First-principles data

Compound & Symmetry & Functional & Remark & Alloy formation enthalpy from the P321 parent compounds GeSiO₄ and SnSiO₄ [meV per atom] \\
\hline
trigonal SnGeSi₂O₈ & No. 143 & rSCAN & doubtful: it includes the strain energy of another functional's geometry & -7.133 \\